DFT results

Compound, Space group, Method, Result
Ba2Hf3S8, C2/m, r2SCAN + SOC, hole-band spin splitting 0.00 meV; spin-splitting coefficient αVB 0.00 eV Å; conduction-band spin splitting Δc 0.00 meV; conduction-band spin-splitting coefficient α 0.00 eV Å
AgZnF3, R-3c, r2SCAN + SOC, hole-band spin splitting 0.00 meV; spin-splitting coefficient αVB 0.00 eV Å; conduction-band spin splitting Δc 0.00 meV; conduction-band spin-splitting coefficient α 0.00 eV Å
BaGe7N10, Pc, r2SCAN + SOC, hole-band spin splitting 0.00 meV; conduction-band spin splitting Δc 0.00 meV
K4CaF6, R-3c, r2SCAN + SOC, hole-band spin splitting 0.00 meV; spin-splitting coefficient αVB 0.00 eV Å; conduction-band spin splitting Δc 0.00 meV; conduction-band spin-splitting coefficient α 0.00 eV Å